Computed values

ordered Mg0.5Cd0.5S (P3m1, trigonal) was studied in DFT (r2SCAN), where its V/N equals 24.0 Å3/atom. Within DFT (LDA), Sc2Ni2Ge (Immm, orthorhombic) (+3% (010) biaxial strain) is found to have a V/N of 15.2 Å3/atom.